Computed values

Calculations on Ni4GeSi3 (space group P21/m) with PBEsol yield a temperature coefficient of resistance (TCR) at room temperature of 0.38 % per K, an electrical resistivity at 77 K of 1.2 micro-ohm cm, a resistivity of a 8 nm nanowire along the most favorable of the three axes at room temperature of 18 micro-ohm cm, a current-weighted carrier mean free path ℓ (300 K) of 14 nm, a Drude scattering time τ at room temperature of 19 fs and an electronic thermal conductivity LσT at room temperature (Wiedemann–Franz) of 74 W/m-K.

With r²SCAN, we obtain for La2RhIrB2N2 (space group #115) a temperature coefficient of resistance (TCR) at room temperature of 0.43 % per K, an electrical resistivity at 77 K of 2.2 micro-ohm cm, a resistivity of a 8 nm nanowire along the most favorable of the three axes at room temperature of 50 micro-ohm cm, a current-weighted carrier mean free path ℓ (300 K) of 14 nm, a Drude scattering time τ at room temperature of 19 fs and an electronic thermal conductivity LσT at room temperature (Wiedemann–Franz) of 38 W/m-K.

Calculations on Y6Mg5In (space group #65) with r²SCAN yield a temperature coefficient of resistance (TCR) at room temperature of 0.36 % per K, an electrical resistivity at 77 K of 8.3 micro-ohm cm, a resistivity of a 8 nm nanowire along the most favorable of the three axes at room temperature of 53 micro-ohm cm, a current-weighted carrier mean free path ℓ (300 K) of 4.0 nm, a Drude scattering time τ at room temperature of 11 fs and an electronic thermal conductivity LσT at room temperature (Wiedemann–Franz) of 15 W/m-K.

Calculations on Sc4RhGa12 (space group #229) with r²SCAN yield a temperature coefficient of resistance (TCR) at room temperature of 0.36 % per K, an electrical resistivity at 77 K of 3.6 micro-ohm cm, a resistivity of a 8 nm nanowire along the most favorable of the three axes at room temperature of 50 micro-ohm cm, a current-weighted carrier mean free path ℓ (300 K) of 9.6 nm, a Drude scattering time τ at room temperature of 13 fs and an electronic thermal conductivity LσT at room temperature (Wiedemann–Franz) of 32 W/m-K.

Calculations on Ba3Al2Si2 (space group #71) with r²SCAN yield a temperature coefficient of resistance (TCR) at room temperature of 0.36 % per K, an electrical resistivity at 77 K of 15 micro-ohm cm, a resistivity of a 8 nm nanowire along the most favorable of the three axes at room temperature of 53 micro-ohm cm, a current-weighted carrier mean free path ℓ (300 K) of 5.2 nm, a Drude scattering time τ at room temperature of 12 fs and an electronic thermal conductivity LσT at room temperature (Wiedemann–Franz) of 8.3 W/m-K.

Calculations on BaAg5 (space group #191) with r²SCAN yield a temperature coefficient of resistance (TCR) at room temperature of 0.34 % per K, an electrical resistivity at 77 K of 4.8 micro-ohm cm, a resistivity of a 8 nm nanowire along the most favorable of the three axes at room temperature of 20 micro-ohm cm, a current-weighted carrier mean free path ℓ (300 K) of 7.5 nm, a Drude scattering time τ at room temperature of 8.5 fs and an electronic thermal conductivity LσT at room temperature (Wiedemann–Franz) of 34 W/m-K.

Calculations on ScRhSb (space group #216) with PBEsol+SOC yield a temperature coefficient of resistance (TCR) at room temperature of 0.36 % per K, an electrical resistivity at 77 K of 4.5 micro-ohm cm, a resistivity of a 8 nm nanowire along the most favorable of the three axes at room temperature of 45 micro-ohm cm, a current-weighted carrier mean free path ℓ (300 K) of 4.5 nm, a Drude scattering time τ at room temperature of 9.4 fs and an electronic thermal conductivity LσT at room temperature (Wiedemann–Franz) of 25 W/m-K.

Calculations on lanthanum hexaboride (space group #221) with r²SCAN yield a temperature coefficient of resistance (TCR) at room temperature of 0.45 % per K, an electrical resistivity at 77 K of 0.99 micro-ohm cm, a resistivity of a 8 nm nanowire along the most favorable of the three axes at room temperature of 30 micro-ohm cm, a current-weighted carrier mean free path ℓ (300 K) of 24 nm, a Drude scattering time τ at room temperature of 22 fs and an electronic thermal conductivity LσT at room temperature (Wiedemann–Franz) of 100 W/m-K.

With PBEsol+SOC, we obtain for RhPtZn2 (space group #225) a temperature coefficient of resistance (TCR) at room temperature of 0.35 % per K, an electrical resistivity at 77 K of 0.64 micro-ohm cm, a resistivity of a 8 nm nanowire along the most favorable of the three axes at room temperature of 22 micro-ohm cm, a current-weighted carrier mean free path ℓ (300 K) of 38 nm, a Drude scattering time τ at room temperature of 40 fs and an electronic thermal conductivity LσT at room temperature (Wiedemann–Franz) of 200 W/m-K.

With r²SCAN, we obtain for TmAu3Al7 (space group R-3c) a temperature coefficient of resistance (TCR) at room temperature of 0.38 % per K, an electrical resistivity at 77 K of 2.5 micro-ohm cm, a resistivity of a 8 nm nanowire along the most favorable of the three axes at room temperature of 36 micro-ohm cm, a current-weighted carrier mean free path ℓ (300 K) of 16 nm, a Drude scattering time τ at room temperature of 21 fs and an electronic thermal conductivity LσT at room temperature (Wiedemann–Franz) of 40 W/m-K.

Calculations on Nb2CP MAX phase with r²SCAN yield a temperature coefficient of resistance (TCR) at room temperature of 0.42 % per K, an electrical resistivity at 77 K of 1.7 micro-ohm cm, a resistivity of a 8 nm nanowire along the most favorable of the three axes at room temperature of 29 micro-ohm cm, a current-weighted carrier mean free path ℓ (300 K) of 7.2 nm, a Drude scattering time τ at room temperature of 10 fs and an electronic thermal conductivity LσT at room temperature (Wiedemann–Franz) of 40 W/m-K.

Calculations on Zr3AlC (space group #63) with r²SCAN yield a temperature coefficient of resistance (TCR) at room temperature of 0.39 % per K, an electrical resistivity at 77 K of 5.1 micro-ohm cm, a resistivity of a 8 nm nanowire along the most favorable of the three axes at room temperature of 27 micro-ohm cm, a current-weighted carrier mean free path ℓ (300 K) of 3.8 nm, a Drude scattering time τ at room temperature of 8.9 fs and an electronic thermal conductivity LσT at room temperature (Wiedemann–Franz) of 19 W/m-K.

Calculations on MgCu2-type HfMo2 with PBEsol+SOC yield a temperature coefficient of resistance (TCR) at room temperature of 0.37 % per K, an electrical resistivity at 77 K of 1.6 micro-ohm cm, a resistivity of a 8 nm nanowire along the most favorable of the three axes at room temperature of 28 micro-ohm cm, a current-weighted carrier mean free path ℓ (300 K) of 10 nm, a Drude scattering time τ at room temperature of 15 fs and an electronic thermal conductivity LσT at room temperature (Wiedemann–Franz) of 60 W/m-K.

Calculations on BaNb7O9 (space group P4/mmm) with r²SCAN yield a temperature coefficient of resistance (TCR) at room temperature of 0.41 % per K, an electrical resistivity at 77 K of 3.3 micro-ohm cm, a resistivity of a 8 nm nanowire along the most favorable of the three axes at room temperature of 48 micro-ohm cm, a current-weighted carrier mean free path ℓ (300 K) of 9.0 nm, a Drude scattering time τ at room temperature of 16 fs and an electronic thermal conductivity LσT at room temperature (Wiedemann–Franz) of 20 W/m-K.

Calculations on ThRhGa (space group #189) with r²SCAN yield a temperature coefficient of resistance (TCR) at room temperature of 0.35 % per K, an electrical resistivity at 77 K of 9.7 micro-ohm cm, a resistivity of a 8 nm nanowire along the most favorable of the three axes at room temperature of 48 micro-ohm cm, a current-weighted carrier mean free path ℓ (300 K) of 3.8 nm, a Drude scattering time τ at room temperature of 8.9 fs and an electronic thermal conductivity LσT at room temperature (Wiedemann–Franz) of 15 W/m-K.

Calculations on LaRu2Ge2 (space group #139) with r²SCAN yield a temperature coefficient of resistance (TCR) at room temperature of 0.36 % per K, an electrical resistivity at 77 K of 3.3 micro-ohm cm, a resistivity of a 8 nm nanowire along the most favorable of the three axes at room temperature of 21 micro-ohm cm, a current-weighted carrier mean free path ℓ (300 K) of 9.3 nm, a Drude scattering time τ at room temperature of 16 fs and an electronic thermal conductivity LσT at room temperature (Wiedemann–Franz) of 38 W/m-K.

Calculations on ThRh2B2C (space group #139) with r²SCAN yield a temperature coefficient of resistance (TCR) at room temperature of 0.41 % per K, an electrical resistivity at 77 K of 1.7 micro-ohm cm, a resistivity of a 8 nm nanowire along the most favorable of the three axes at room temperature of 28 micro-ohm cm, a current-weighted carrier mean free path ℓ (300 K) of 15 nm, a Drude scattering time τ at room temperature of 19 fs and an electronic thermal conductivity LσT at room temperature (Wiedemann–Franz) of 55 W/m-K.

With PBEsol+SOC, we obtain for Ba2CuAu (space group #26) a temperature coefficient of resistance (TCR) at room temperature of 0.34 % per K, an electrical resistivity at 77 K of 16 micro-ohm cm, a resistivity of a 8 nm nanowire along the most favorable of the three axes at room temperature of 87 micro-ohm cm, a current-weighted carrier mean free path ℓ (300 K) of 5.1 nm, a Drude scattering time τ at room temperature of 14 fs and an electronic thermal conductivity LσT at room temperature (Wiedemann–Franz) of 10 W/m-K.

With r²SCAN, we obtain for Ca2Pt3Si (space group #166) a temperature coefficient of resistance (TCR) at room temperature of 0.36 % per K, an electrical resistivity at 77 K of 3.6 micro-ohm cm, a resistivity of a 8 nm nanowire along the most favorable of the three axes at room temperature of 22 micro-ohm cm, a current-weighted carrier mean free path ℓ (300 K) of 7.2 nm, a Drude scattering time τ at room temperature of 9.0 fs and an electronic thermal conductivity LσT at room temperature (Wiedemann–Franz) of 33 W/m-K.

With r²SCAN, we obtain for Y2IrAl4Ge2 (space group I4/mmm) a temperature coefficient of resistance (TCR) at room temperature of 0.37 % per K, an electrical resistivity at 77 K of 4.0 micro-ohm cm, a resistivity of a 8 nm nanowire along the most favorable of the three axes at room temperature of 39 micro-ohm cm, a current-weighted carrier mean free path ℓ (300 K) of 11 nm, a Drude scattering time τ at room temperature of 17 fs and an electronic thermal conductivity LσT at room temperature (Wiedemann–Franz) of 27 W/m-K.

With PBEsol+SOC, we obtain for monoclinic NbTe2 (space group C2/m) a temperature coefficient of resistance (TCR) at room temperature of 0.35 % per K, an electrical resistivity at 77 K of 19 micro-ohm cm, a resistivity of a 8 nm nanowire along the most favorable of the three axes at room temperature of 70 micro-ohm cm, a current-weighted carrier mean free path ℓ (300 K) of 4.6 nm, a Drude scattering time τ at room temperature of 12 fs and an electronic thermal conductivity LσT at room temperature (Wiedemann–Franz) of 7.5 W/m-K.

With r²SCAN, we obtain for YTiNi (space group P4/nmm) a temperature coefficient of resistance (TCR) at room temperature of 0.36 % per K, an electrical resistivity at 77 K of 8.0 micro-ohm cm, a resistivity of a 8 nm nanowire along the most favorable of the three axes at room temperature of 58 micro-ohm cm, a current-weighted carrier mean free path ℓ (300 K) of 2.9 nm, a Drude scattering time τ at room temperature of 8.9 fs and an electronic thermal conductivity LσT at room temperature (Wiedemann–Franz) of 15 W/m-K.

Calculations on SrCu2Si2 (space group #139) with r²SCAN yield a temperature coefficient of resistance (TCR) at room temperature of 0.38 % per K, an electrical resistivity at 77 K of 1.3 micro-ohm cm, a resistivity of a 8 nm nanowire along the most favorable of the three axes at room temperature of 18 micro-ohm cm, a current-weighted carrier mean free path ℓ (300 K) of 13 nm, a Drude scattering time τ at room temperature of 14 fs and an electronic thermal conductivity LσT at room temperature (Wiedemann–Franz) of 73 W/m-K.

With r²SCAN, we obtain for Tb2PtAl6Si4 (space group #166) a temperature coefficient of resistance (TCR) at room temperature of 0.39 % per K, an electrical resistivity at 77 K of 1.9 micro-ohm cm, a resistivity of a 8 nm nanowire along the most favorable of the three axes at room temperature of 26 micro-ohm cm, a current-weighted carrier mean free path ℓ (300 K) of 16 nm, a Drude scattering time τ at room temperature of 19 fs and an electronic thermal conductivity LσT at room temperature (Wiedemann–Franz) of 46 W/m-K.

Calculations on Ca3CuAg (space group #11) with r²SCAN yield a temperature coefficient of resistance (TCR) at room temperature of 0.35 % per K, an electrical resistivity at 77 K of 4.4 micro-ohm cm, a resistivity of a 8 nm nanowire along the most favorable of the three axes at room temperature of 31 micro-ohm cm, a current-weighted carrier mean free path ℓ (300 K) of 9.5 nm, a Drude scattering time τ at room temperature of 18 fs and an electronic thermal conductivity LσT at room temperature (Wiedemann–Franz) of 34 W/m-K.

With r²SCAN, we obtain for SmPtAl (space group #62) a temperature coefficient of resistance (TCR) at room temperature of 0.35 % per K, an electrical resistivity at 77 K of 10 micro-ohm cm, a resistivity of a 8 nm nanowire along the most favorable of the three axes at room temperature of 59 micro-ohm cm, a current-weighted carrier mean free path ℓ (300 K) of 4.8 nm, a Drude scattering time τ at room temperature of 8.3 fs and an electronic thermal conductivity LσT at room temperature (Wiedemann–Franz) of 14 W/m-K.

Calculations on ScRhSi (space group #62) with r²SCAN yield a temperature coefficient of resistance (TCR) at room temperature of 0.38 % per K, an electrical resistivity at 77 K of 5.5 micro-ohm cm, a resistivity of a 8 nm nanowire along the most favorable of the three axes at room temperature of 46 micro-ohm cm, a current-weighted carrier mean free path ℓ (300 K) of 6.4 nm, a Drude scattering time τ at room temperature of 15 fs and an electronic thermal conductivity LσT at room temperature (Wiedemann–Franz) of 16 W/m-K.

Calculations on tetratin triphosphide (space group #166) with r²SCAN yield a temperature coefficient of resistance (TCR) at room temperature of 0.37 % per K, an electrical resistivity at 77 K of 3.3 micro-ohm cm, a resistivity of a 8 nm nanowire along the most favorable of the three axes at room temperature of 34 micro-ohm cm, a current-weighted carrier mean free path ℓ (300 K) of 9.8 nm, a Drude scattering time τ at room temperature of 9.9 fs and an electronic thermal conductivity LσT at room temperature (Wiedemann–Franz) of 34 W/m-K.

Calculations on holmium tritelluride (space group #63) with r²SCAN yield a temperature coefficient of resistance (TCR) at room temperature of 0.34 % per K, an electrical resistivity at 77 K of 6.4 micro-ohm cm, a resistivity of a 8 nm nanowire along the most favorable of the three axes at room temperature of 37 micro-ohm cm, a current-weighted carrier mean free path ℓ (300 K) of 7.2 nm, a Drude scattering time τ at room temperature of 4.6 fs and an electronic thermal conductivity LσT at room temperature (Wiedemann–Franz) of 24 W/m-K.

With r²SCAN, we obtain for MgRh4Zn2Si (space group P4/mmm) a temperature coefficient of resistance (TCR) at room temperature of 0.37 % per K, an electrical resistivity at 77 K of 0.63 micro-ohm cm, a resistivity of a 8 nm nanowire along the most favorable of the three axes at room temperature of 18 micro-ohm cm, a current-weighted carrier mean free path ℓ (300 K) of 28 nm, a Drude scattering time τ at room temperature of 33 fs and an electronic thermal conductivity LσT at room temperature (Wiedemann–Franz) of 160 W/m-K.

Calculations on TiCu3 (space group Pmmn) with r²SCAN yield a temperature coefficient of resistance (TCR) at room temperature of 0.37 % per K, an electrical resistivity at 77 K of 4.2 micro-ohm cm, a resistivity of a 8 nm nanowire along the most favorable of the three axes at room temperature of 27 micro-ohm cm, a current-weighted carrier mean free path ℓ (300 K) of 4.5 nm, a Drude scattering time τ at room temperature of 12 fs and an electronic thermal conductivity LσT at room temperature (Wiedemann–Franz) of 26 W/m-K.

With r²SCAN, we obtain for Zr3Si2 (space group #127) a temperature coefficient of resistance (TCR) at room temperature of 0.38 % per K, an electrical resistivity at 77 K of 4.2 micro-ohm cm, a resistivity of a 8 nm nanowire along the most favorable of the three axes at room temperature of 45 micro-ohm cm, a current-weighted carrier mean free path ℓ (300 K) of 4.6 nm, a Drude scattering time τ at room temperature of 11 fs and an electronic thermal conductivity LσT at room temperature (Wiedemann–Franz) of 21 W/m-K.